Computed values

When OsGa [Pm-3m] is calculated with PET-OMat-S (machine-learned potential) (remark: without LO-TO splitting), the highest optical phonon frequency at Γ is 194 cm^-1.
When P1 Sc2 Sn1 [Cmcm] (at the lattice parameters of Sc2GaP) is calculated with r2SCAN meta-GGA (remark: without LO-TO splitting), the highest optical phonon frequency at Γ is 406 cm^-1.